Nb<sub>3</sub>Mo<sub>5</sub> (Im-3m)
functional: DFT (r2SCAN)
width of the energy window where the principal components of Re ε differ in sign: 0.00 eV
CIE 1976 a,b chroma: 1
L* colour parameter: 81.3
redness (a*): -1
b* (yellowness/blueness): 0.0
plasma energy (minimum over polarisation directions): 7.74 eV

CuSi<sub>2</sub>P<sub>3</sub> (Cc)
functional: hybrid DFT (HSE06)
calculated E<sub>gap</sub>: 0.98 eV

silicon disulfide (P2<sub>1</sub>/c)
functional: BSE on r2SCAN
linear dichroism in S K-edge XAS: 0.39 Mb
Bethe-Salpeter exciton binding energy E<sub>b</sub> of the first S 1s absorption peak: 1.5 eV

Ag<sub>2</sub>Te<sub>2</sub>S (C2/m), (20-1)-oriented surface
functional: r2SCAN+rVV10
surface energy per unit area: 0.35 J/m2

Sr<sub>4</sub>Te<sub>3</sub> (Pm-3m)
functional: rev-vdW-DF2
magnetic moment per atom: 0.00 μ_B/atom

perovskite PbRuO3 (Pnma), (011) surface
functional: DFT (r2SCAN)
surface energy per unit area: 0.85 J/m2

Sc5Ga2O2 (Imma)
functional: phonons alone in r2SCAN, at 300 K
electronic mean free path ℓ at T = 300 K from r²SCAN, with any spin–orbit coupling correction included: 2.8 nm
phonon-limited electrical resistivity at 300 K: 125.65 μΩ-cm

MnPdSb<sub>6</sub> (C2/m), (021)-oriented surface
functional: DFT (r2SCAN)
work function φ: 4.49 eV

Cd<sub>3</sub>BeS<sub>4</sub> (Pmn2<sub>1</sub>)
functional: DFT (r2SCAN)
magnetic moment per atom: 0.00 μ_B/atom

silver pyrosilicate (P2/c)
functional: hybrid DFT (HSE06)
calculated direct band gap: 1.85 eV
ρ: 6.46 g/cm^3
ΔE vs. competing phases: 34 meV per atom
measured: density 6.58 g/cm³ (monoclinic, single crystal)

Cr<sub>2</sub>O<sub>3</sub>(PO<sub>4</sub>) (P2<sub>1</sub>)
functional: r2SCAN+U
modulus of elasticity in shear: 34 GPa
Young's modulus: 83 GPa

Li<sub>5</sub>Ni<sub>3</sub>Ti<sub>2</sub>O<sub>10</sub> (P-1)
functional: r2SCAN+U
incompressibility: 135 GPa

BaMnPF (P4/nmm), wavelength: 248
functional: HSE06 with independent particles
linear absorption coefficient at a wavelength of 248 nm from HSE06 hybrid-functional bands: 72.94 per μm
ion-clamped IPA dielectric constant computed on HSE06 bands: 5.91

TiSb2 (I4/mcm)
functional: r2SCAN, for the best-conducting or the mean polarisation
remark: above a zero of ε1 at 0.17 eV that is too damped to count
E<sub>pl</sub> of the lowest plasmon mode (best-conducting or average polarization): 17.37 eV

Sr<sub>7</sub>In<sub>3</sub>N<sub>2</sub> (Cmmm), (001)-oriented surface
functional: DFT-PBEsol
surface energy per unit area: 0.60 J/m2

Bi<sub>2</sub>Ge<sub>2</sub>S<sub>5</sub> (Pnma)
functional: r2SCAN+rVV10
incompressibility: 30 GPa